Mn at the coincidence interface of Cu(111) with two sheets of 2H-MoS2, one solute atom per 1.04 nm², matched at 19:12 surface cells, rotated by 6.6°, MoS2 strained by -0.2% and -0.2%
functional: rev-vdW-DF2
remark: not checked against measurements; an idealized interface, with no sites tried inside the MoS2
minimum segregation energy over all sites, relative to a substitutional site in bulk Cu (negative if bound): -0.05 eV